| crystal | symmetry | functional | volume [Å³ per atom] |
|---|---|---|---|
| monoclinic CdCaBa | P2_1/m | GGA-PBEsol | 39.7 |